Calculated properties

transition-state theory on r²SCAN+rVV10 with RPBE's prefactor run on single copper adatom on the (0001) surface of cobalt with quarter-monolayer nitrogen coverage (remark: not checked against measurements; the added element's arrangement is assumed) finished: jump rate per path along the easiest diffusion direction at 25 °C = 5.5e+09 s⁻¹, jump rate per path along the easiest diffusion direction at 100 °C = 2e+10 s⁻¹, jump rate per path along the easiest diffusion direction at 250 °C = 8.7e+10 s⁻¹
rev-vdW-DF2 run on Sn_6 cluster on Si(111):H with each top-layer Si atom bonded to one H, best structure from the search, no reaction with the substrate (remark: the same calculation in r2SCAN+rVV10 missed its lab check; the program warned about an electronic state) finished: average binding energy per atom of the supported cluster, free-atom reference (positive = bound) = 2.74 eV